Computed values

crystal  space group  case  functional  calculated minimum direct energy gap [eV]
Rb2LiVS4  Fddd  (010) surface, 9.8 Å thick film  DFT-r2SCAN  0.986
LaCN2F  Cmcm  (100) surface, 7.7 Å thick film  r²SCAN+SOC  3.587
Zr2N2O  C2/m  (100) surface, 9.5 Å thick film  DFT-HSE06  2.575
PbCd2SeTe2  Cm  (010) surface, 11.3 Å thick film  MGGAC  2.006